{"formula": "CoRuScP2", "sg": "I-4m2, No. 119", "xc": "MS1", "volume [Å³ per atom]": 13.6}
{"formula": "IrBaSiO6", "sg": "P312, No. 149", "xc": "vdW-DF-C09", "density of states within about 0.2 eV of the Fermi level [states/eV per atom]": 0.663, "spin polarisation near the Fermi level [%]": 28.47, "largest spin moment on one atom [μB]": 0.600}
{"formula": "hexagonal delafossite CuScO2", "case": "[0001] axis strained uniaxially by +2%", "xc": "TASK", "calculated band gap [eV]": 2.96, "experimental value": "unstrained CuScO2 (phase not stated): optical gap 3.3 eV"}
{"formula": "RuGe2", "sg": "C2/m, No. 12", "xc": "r2SCAN+rVV10", "volume [Å³ per atom]": 15.4}
{"formula": "GaZnCoAg", "sg": "F-43m, No. 216", "xc": "PBEsol+SOC", "density of states within about 0.2 eV of the Fermi level [states/eV per atom]": 0.642, "largest spin moment on one atom [μB]": 0.608, "largest orbital moment on one atom, in size [μB]": 0.063}
{"formula": "Sr2NF", "sg": "R-3m, No. 166", "xc": "hybrid DFT (HSE06)", "calculated band gap [eV]": 2.59}
{"formula": "TaTi2Ru3", "sg": "P4/mmm", "xc": "WC", "density of states within about 0.2 eV of the Fermi level [states/eV per atom]": 0.662}
{"formula": "PdMgSrGe2", "sg": "I-4m2, No. 119", "xc": "SCAN", "density of states within about 0.2 eV of the Fermi level [states/eV per atom]": 0.323}